First-principles data

PBEsol on r²SCAN+rVV10 geometries predicts that a free-standing (011)-oriented film of polar orthorhombic HfO₂ (Pmn21, 5 cation layers thick) ((hkl) referred to 3.4 × 5.1 × 3.8 Å, 1 HF adsorbed on either face per 43 Å² cell, faces denoted by the polarization sense as cut) (remark: not checked against measurements; the film left that phase as it relaxed, and what it became depends on the search; sensitive to the arrangement of H) has a vacuum level at the polarization's positive face minus that at its negative face of -0.09 eV.
PBEsol on r²SCAN+rVV10 geometries gives a free-standing Hf₀.₅Zr₀.₅O₂ slab (parent phase: polar orthorhombic Pca21, orientation: (101), cation layers: 4) (c-axis polarization, alternating hafnium and zirconium planes, uncovered surfaces) (remark: not checked against measurements; it may have no barrier to the lower form; only metastable) a vacuum level at the polarization's positive face minus that at its negative face of -0.87 eV.
HSE06 on r²SCAN+rVV10 geometries predicts that a free-standing ZrO₂ slab (parent phase: polar orthorhombic Pca21, orientation: (001), cation layers: 6) (bulk polarization along c, both surfaces with 1 HCl adsorbed apiece per 27 Å² cell, surface polarity assigned as cleaved) (remark: not checked against measurements; the film left that phase as it relaxed, and what it became depends on the search; sensitive to the arrangement of H) has a vacuum level at the polarization's positive face minus that at its negative face of 0.87 eV.
r²SCAN on r²SCAN+rVV10 geometries predicts that the 6-cation-layer free-standing (0001) slab of hexagonal wurtzite ZnO (P63mc) (1 each of F⁻ and H⁺ adsorbed on the positive and negative surfaces, respectively, per 2×2 cell of 36 Å²) (remark: not checked against measurements; unsure, as the film's gap is nearly or fully closed in r2SCAN+rVV10; sensitive to the arrangement of H) has a vacuum level at the polarization's positive face minus that at its negative face of -2.48 eV.